triclinic C₂₀H₁₆Cl₄Cu₄N₄ (No. 2) by r2SCAN+D3(BJ) => wavenumber of the lowest-lying optical phonon at the Brillouin zone centre (negative if imaginary) 37.33 cm-1
cubic ZnRhTe (No. 216) by PBEsol+DMFT => long-time d-shell moment in the paramagnet (maximum over sites) 0.050 μ_B, largest equal-time local magnetic moment of any d shell 1.064 μ_B, quasiparticle mass enhancement 1.078
Li2Tl2SiS6 (Cc) by SevenNet-0 (machine-learned potential) => enthalpy of formation -0.65 eV/atom
1T-TiS₂ (No. 164), +2% uniaxial strain along [0001], other dimensions held by r2SCAN+D3(BJ) => average nearest-neighbour interatomic distance 2.418 Å, shortest S nearest-neighbour distance 2.418 Å, maximum distance from S to its first-shell neighbors 2.418 Å
rhombohedral CrB₃ (No. 166), on the lattice of MoB3 by r2SCAN meta-GGA => Voigt–Reuss–Hill shear modulus 140.2 GPa, Young's modulus E in the Hill approximation 315.2 GPa, elastic modulus C11 434.4 GPa, elastic modulus C12 72.35 GPa, elastic modulus C13 47.30 GPa, elastic modulus C33 176.0 GPa
trigonal NbGe₂O₆ (No. 162) by MACE-MPA-0 (machine-learned potential) => Voigt–Reuss–Hill shear modulus 99.62 GPa, Young's modulus E in the Hill approximation 253.9 GPa, elastic modulus C11 333.5 GPa, elastic modulus C12 142.4 GPa, elastic modulus C13 127.4 GPa, elastic modulus C33 246.8 GPa
orthorhombic PtNi (No. 59) by SevenNet-l3i5 (machine-learned potential) => compression modulus 193 GPa
PtNb2Se6 (C2/m), at 2 GPa by r2SCAN+rVV10 => a 12.24 Å, cell length b 3.362 Å, length of lattice vector c 10.28 Å, volumetric mass density 7.431 g/cm3, average nearest-neighbour interatomic distance 2.521 Å